1. NaCuTe2Se4 in I-42m: r²SCAN+rVV10 nearest-neighbour Cu–Se distance 2.40 angstrom, nearest-neighbour Te–Se distance 2.73 angstrom, nearest-neighbour Na–Se distance 3.07 angstrom
2. Pd₅Sc in P-62m, #189: r²SCAN principal component of the electric field gradient at the scandium site 0.02 ×10²¹ V/m²